Calculated properties

Crystal, Symmetry, System, Functional, Remark, Result
Ge(001)-(2×1)-Cl surface, -, "reaction GeH4(g) + Cl* → GeH3* + HCl(g) (exchange with a surface group; the two bonds swap partners) at a surface Ge atom, periodic surface cell, 2.56 nm²", r²SCAN+rVV10, not checked against measurements, "activation barrier (from the adsorbed state) 1.37 eV; transition-state energy (relative to the separated reactants) 1.25 eV; reverse barrier (from the adsorbed products) 1.36 eV; overall barrier (largest rise from any state to a later one, desorption included) 1.37 eV"
heavily Si-doped GaAlAs2 (P-4m2) with 1.56% substitution on the As sublattice (3.4×10²⁰ cm⁻³), -, "atomically ordered alloy, neutral dopants on a regular lattice, r2SCAN cell of the dopant-free crystal, SOC off", LAK on r²SCAN geometries, not checked against measurements, number of free holes per dopant 1
β-gallium sesquioxide, -, "vanadium incorporated on the Ga sublattice, 1×10²⁰ defects per cm³ on octahedral gallium sites, each of charge +2, ignoring scattering by free electrons and holes, mean over crystal directions", PBEsol (partly with r²SCAN force constants) + T-matrix and Boltzmann transport, the same calculation in r2SCAN missed its lab check on dopants that give free carriers; the defect's scattering is probably a little low; the change in the bonds probably reaches beyond the atoms calculated, lattice thermal conductivity at 200 K 20.3 W/(m K); lattice thermal conductivity at 400 K 10.3 W/(m K); lattice thermal conductivity at 600 K 7.04 W/(m K)
amorphous In-Ga oxide (In:Ga = 1:2), -, "O atom (bonded to 2 In and 2 Ga; to 2 In and 1 Ga without the defect; 2.70 Å from the defect) at interstitial H (charge -1; as a hydroxyl; nearest metals Ga at 2.4 Å, Ga at 2.6 Å, In at 2.7 Å, Ga at 2.9 Å and In at 2.9 Å)", r²SCAN, "not checked against measurements; a learned potential made the glass; metals trap two of the electrons, and in HSE06 such forms are almost never as stable as charge +1; includes a lasting rearrangement of the glass; without the cell's charged background, about 0.2 eV higher per unit of positive charge; with the core hole its sign may differ", initial-state O 1s binding-energy shift (relative to its element's mean in the defect-free film) -0.12 eV; initial-state O 1s binding-energy shift (relative to the same atom without the defect) 0.50 eV
Ru diffusion along the Σ3 (111)[1-10] symmetric tilt grain boundary in fcc Ir, -, -, RPBE, the same calculation in r2SCAN missed its lab check; not relaxed in its magnetic state, segregation energy from its most stable site in bulk Ir (negative if bound) -0.03 eV
molybdenum mononitride (MoN), "Pnma, orthorhombic", "Br bound to the Mo vacancy, Br environment: 5 Mo + 6 N, off-lattice host N", r²SCAN, -, shortest Br-Mo distance 2.37 Å; shortest Br-N distance 2.70 Å; distance of Br from the nearest ideal N site (a vacated one) 0.71 Å; distance of Br from the nearest vacated Mo site 1.5 Å
baddeleyite-type hafnium(IV) oxide, -, "pair made of Sc incorporated on the Hf sublattice and a Cu interstitial, charge +1, spin 1/2, about C1 symmetry, nucleus: Cu with 4 O at 1.90 to 1.93 Å, 1 Sc at 2.51 Å and 1 Hf at 2.59 Å, part of the defect and with the most spin", DD-PBE0 on HSE06 geometries, "transition-metal guests' couplings missed their lab check; much of the isotropic part may be the PAW potential's error; the orbital term is left out, and may be large", isotropic ⁶³Cu hyperfine coupling a -357 MHz
"hydrogenated amorphous silicon, with 10% H (modelled as H12Si108)", -, "one Kr atom, at one cell's lowest site, centred 2.16 Å from the nearest atom of the undisturbed glass, closest contact Kr to H 2.54 Å", r²SCAN+rVV10, not checked against measurements; a learned potential made the glass, "solution energy (from the free gas, negative if bound) 0.31 eV; zero-point correction to the solution energy 0.02 eV"
titanium(IV) carbide (TiC), "Fm-3m, cubic", "O interstitial, ground-state site, kick-out geometry with O on the C site, O neighbors: 6 Ti and 1 C, matrix C shifted off-lattice, O source: H2O, by-product: H2", r²SCAN+rVV10 on rescaled r²SCAN geometries, not checked against measurements, solution energy (without zero-point energy) 1.27 eV; solution energy (with zero-point energy from r2SCAN) 1.04 eV
amorphous In-Ga-O with In:Ga = 1:1, -, "O atom (neighbours Ga at 1.91 Å (which has 5 O), Ga at 1.93 Å (5 O), In at 2.31 Å (5 O), In at 2.50 Å (6 O); 2.71 Å from the defect) at interstitial H (charge -1; as H on metal; nearest metals In at 1.8 Å, In at 2.1 Å, Ga at 2.7 Å, In at 3.2 Å and Ga at 3.4 Å)", r²SCAN, "not checked against measurements; a learned potential made the glass; usually not the lowest form at this charge; includes a lasting rearrangement of the glass; without the cell's charged background, about 0.2 eV higher per unit of positive charge; with the core hole its sign may differ", initial-state O 1s binding-energy shift (relative to its element's mean in the defect-free film) 0.03 eV; initial-state O 1s binding-energy shift (relative to the same atom without the defect) 0.68 eV
intergranular diffusion of titanium along the Σ3(112)[1-10] symmetrical tilt boundary of bcc tungsten, -, -, r²SCAN, this method missed its lab check, "activation energy including any defect formation (along [1-10]) 4.91 eV; activation energy including any defect formation (along [11-1]) 4.85 eV; activation energy in the easiest direction minus the bulk's -0.72 eV; activation energy in the easiest direction minus the bulk's, plus the segregation energy -0.58 eV"
3C-gallium monophosphide, -, "Be incorporated on the Ga sublattice, charge -1, atom: P with 1 Be at 2.21 Å and 3 Ga at 2.35 Å, 2.2 Å from the defect", HSE06 ΔSCF on r²SCAN geometries, "such values missed their lab check, which had only other elements; one k-point can split like atoms by about 0.3 eV", core-level P 2p binding-energy shift (relative to the perfect crystal) -0.56 eV